Mn1 Ni1 Pt1 Zn1 [I$\bar{4}$m2, No. 119] | r2SCAN meta-GGA | shear modulus: 69.7 GPa | Young's modulus: 184 GPa | Poisson ratio: 0.32 | density: 11.8 g/cm³ | hydrostatic bulk modulus: 172 GPa | universal anisotropy index: 1.1
Cl2 F2 Hg1 Tl2 [I4/mmm, No. 139] | HSE06 hybrid DFT | calculated least direct gap: 3.91 eV | calculated band gap with spin-orbit coupling: 2.90 eV | calculated least direct gap with spin-orbit coupling: 3.84 eV
C1 Ir2 N1 V4 [P$\bar{3}$m1, No. 164] | r2SCAN meta-GGA | states at Fermi level with spin-orbit coupling: 0.53 per eV per atom | cohesive energy with spin-orbit coupling: 6.25 eV/atom
Ni8Ir2Ga [C2/m] | r2SCAN meta-GGA | electrons per atom (filled shells, Ni 3d): 8.8 | band centre from the Fermi level (filled shells, Ni 3d): -2.17 eV | electrons per atom (filled shells, Ir 5d): 8.0 | band centre from the Fermi level (filled shells, Ir 5d): -3.75 eV | electrons per atom (filled shells, Ga 4s): 1.3 | band centre from the Fermi level (filled shells, Ga 4s): -7.79 eV